First-principles data

cubic Pb4SeS3 [Pm-3m], Cl_Se, 1/4 substitution
functional: DFT-PBEsol
unit-cell parameter a: 5.958 Å
average distance from the dopant site to its 6 nearest neighbors: 3.034 Å
lattice volume change on a per-atom basis: 0.057 %

BN [Cmc21], Si substituting for N, under +1% of biaxial strain in the (11-20) plane, 1 in 16
functional: DFT-PBEsol
unit-cell parameter a: 2.609 Å
lattice constant b: 4.448 Å
unit-cell parameter c: 4.247 Å
average distance from the dopant site to its 4 nearest neighbors: 1.839 Å
lattice volume change on a per-atom basis: 2.818 %

Al5PAs4 [Cm]
functional: DFT-PBE
unit-cell parameter a: 6.961 Å
lattice constant b: 20.11 Å
unit-cell parameter c: 4.019 Å

trigonal Ge2Si [P3m1], As_Ge (next to 3 Ge and 1 Si), +4.5% biaxial strain in the (0001) plane (cubic {111}), 25% As substitution
functional: DFT-PBEsol
unit-cell parameter a: 4.138 Å
unit-cell parameter c: 9.277 Å
average distance from the dopant site to its 4 nearest neighbors: 2.473 Å
lattice volume change on a per-atom basis: -2.503 %

orthorhombic AlGa3P3As [Amm2], In_Al, 1/4 substitution
functional: DFT-PBE
unit-cell parameter a: 3.954 Å
lattice constant b: 7.912 Å
unit-cell parameter c: 11.18 Å
average distance from the dopant site to its 4 nearest neighbors: 2.555 Å
lattice volume change on a per-atom basis: 1.554 %

CaCl2-type TiO2, F_O, -1.5% biaxial strain in the (100) plane, 1/32 doping
functional: DFT-PBE
unit-cell parameter a: 4.574 Å
lattice constant b: 4.750 Å
unit-cell parameter c: 2.919 Å
average distance from the dopant site to its 3 nearest neighbors: 2.139 Å
lattice volume change on a per-atom basis: 0.442 %

wurtzite MgTe
functional: DFT-r2SCAN
unit-cell parameter a: 4.573 Å
unit-cell parameter c: 7.453 Å
experiment: a = 4.53, c = 7.406 Å (wurtzite, 300 K)

rhombohedral Nb2TaN3 [R32], biaxially strained by -1% in the (0001) plane
functional: DFT-PBEsol
unit-cell parameter a: 5.026 Å
unit-cell parameter c: 8.620 Å

2H-MoS2, W_Mo, 1/8 substitution
functional: PBE+D3(BJ)
unit-cell parameter a: 3.149 Å
unit-cell parameter c: 12.08 Å
average distance from the dopant site to its 6 nearest neighbors: 2.401 Å
lattice volume change on a per-atom basis: 0.111 %

PdNiGe2 [Pmc21]
functional: DFT-PBEsol
unit-cell parameter a: 3.453 Å
lattice constant b: 6.009 Å
unit-cell parameter c: 5.567 Å
theoretical density: 8.924 g/cc
nearest-neighbor distance averaged over all atoms: 2.392 Å
separation of the closest pair of atoms: 2.364 Å

tetragonal Al2ZnSe4 [I-4]
functional: DFT-PBE
unit-cell parameter a: 5.630 Å
unit-cell parameter c: 10.99 Å
experiment: a = 5.5 Å (chalcopyrite type)

cubic BAs, Te_As, x_Te = 3.7%
functional: DFT-r2SCAN
unit-cell parameter a: 4.805 Å
average distance from the dopant site to its 4 nearest neighbors: 2.223 Å
lattice volume change on a per-atom basis: 1.130 %

orthorhombic NiPtSi2 [Pmc2_1]
functional: DFT-PBE
unit-cell parameter a: 3.478 Å
lattice constant b: 5.855 Å
unit-cell parameter c: 5.407 Å
theoretical density: 9.350 g/cc
nearest-neighbor distance averaged over all atoms: 2.338 Å
separation of the closest pair of atoms: 2.319 Å

γ-AlLiO2, Ga_Al, 1/8 substitution
functional: DFT-PBEsol
unit-cell parameter a: 5.188 Å
unit-cell parameter c: 6.272 Å
average distance from the dopant site to its 4 nearest neighbors: 1.843 Å
lattice volume change on a per-atom basis: 0.881 %

trigonal SiC [P3m1], P_C (site 4 of 5), 1/20 substitution
functional: DFT-r2SCAN
unit-cell parameter a: 3.107 Å
unit-cell parameter c: 12.73 Å
average distance from the dopant site to its 4 nearest neighbors: 2.157 Å
lattice volume change on a per-atom basis: 3.020 %

LaCu2Ge2 [I4/mmm]
functional: DFT-PBE
unit-cell parameter a: 4.245 Å
unit-cell parameter c: 10.27 Å
theoretical density: 7.379 g/cc
nearest-neighbor distance averaged over all atoms: 2.639 Å
separation of the closest pair of atoms: 2.483 Å
experiment: a = 4.265, c = 10.17 Å (CeAl2Ga2 type)

tetragonal Hf2Si [I4/mcm]
functional: DFT (LDA)
unit-cell parameter a: 6.452 Å
unit-cell parameter c: 5.117 Å
theoretical density: 12.01 g/cc
nearest-neighbor distance averaged over all atoms: 2.687 Å
separation of the closest pair of atoms: 2.558 Å
experiment: a = 6.48, c = 5.21 Å (tetragonal), density 11.7 g/cm³ (tetragonal, calculated from lattice constants)

B2 ZnAu, In_Au, x_In = 6.25%
functional: DFT-r2SCAN
unit-cell parameter a: 3.164 Å
average distance from the dopant site to its 8 nearest neighbors: 2.850 Å
lattice volume change on a per-atom basis: 1.197 %

6R-TaS2 [R3m]
functional: r2SCAN+rVV10
unit-cell parameter a: 3.343 Å
unit-cell parameter c: 35.98 Å
experiment: a = 3.335, c = 35.85 Å (6R)

BiTaO2Se2 [Pm]
functional: DFT-PBEsol
unit-cell parameter a: 5.522 Å
lattice constant b: 3.532 Å
unit-cell parameter c: 6.771 Å
theoretical density: 7.808 g/cc
nearest-neighbor distance averaged over all atoms: 2.274 Å
mean Bi–neighbor distance (6 nearest neighbors): 2.714 Å

Y2ScAlN4 [R3m]
functional: DFT-PBEsol
unit-cell parameter a: 3.250 Å
unit-cell parameter c: 31.52 Å
theoretical density: 5.284 g/cc
nearest-neighbor distance averaged over all atoms: 2.268 Å
separation of the closest pair of atoms: 2.174 Å

monoclinic SbNbTe4 [P2/m], Re_Nb, 1/4 substitution
functional: DFT-PBEsol
unit-cell parameter a: 6.222 Å
lattice constant b: 3.739 Å
unit-cell parameter c: 7.459 Å
average distance from the dopant site to its 6 nearest neighbors: 2.706 Å
lattice volume change on a per-atom basis: -1.490 %

RuNi2Si6 [I4/mmm]
functional: DFT-PBE
unit-cell parameter a: 3.892 Å
unit-cell parameter c: 16.59 Å
theoretical density: 5.111 g/cc
nearest-neighbor distance averaged over all atoms: 2.372 Å
separation of the closest pair of atoms: 2.332 Å

WC-type NbN [P-6m2]
functional: DFT (LDA)
unit-cell parameter a: 2.921 Å
unit-cell parameter c: 2.841 Å
theoretical density: 8.459 g/cc
nearest-neighbor distance averaged over all atoms: 2.205 Å
separation of the closest pair of atoms: 2.205 Å
experiment: a = 2.95 Å (WC type, Nb-rich limit of homogeneity range); NbN (B1 (NaCl), Fm-3m): density 8.43 g/cm³